DFT results

| formula | space group | system | theory | result |
|---|---|---|---|---|
| orthorhombic CdO4PbSr | No. 26 | partner: Pt(111) | r2SCAN | work of adhesion W_ad on Pt(111) (r2SCAN) 1.19 J/m2; wetting ratio W_ad/2γ with Pt(111) (r²SCAN) 0.35; interface energy γ_int with the (111) face of platinum from r²SCAN 1.54 J/m2 |
| monoclinic Ca2Hf3O8 | No. 12 | - | r2SCAN | work of adhesion W_ad on Pt(111) (r2SCAN) 0.29 J/m2; interface energy γ_int with the (111) face of platinum from r²SCAN 2.24 J/m2; wetting ratio W_ad/2γ with Pt(111) (r²SCAN) 0.09 |